compound  symmetry  method  result
Li$_{14}$Cd$_{4}$O$_{9}$  #12  HSE06  E$_{f}$ -1.58 eV/atom
KAu(IO$_{3}$)$_{4}$  #5  DD-r2SCANH with spin-orbit coupling  difference between the lowest direct and fundamental band gaps (E$_{dir}$ − E$_{g}$) in DD-r2SCANH 0.04 eV
ScNbGaC  P-3m1  r2SCAN  E$_{f}$ -0.61 eV/atom
AgPbScS$_{3}$  #44  r2SCAN  optical dielectric constant 8.81; frequency of the lowest-lying optical mode 38 cm⁻¹; frequency of the highest optical mode at the Γ point (LO–TO splitting included) 325 cm⁻¹; highest principal index of refraction 3.07; maximum principal value of the scandium Born effective charge tensor 4.95 e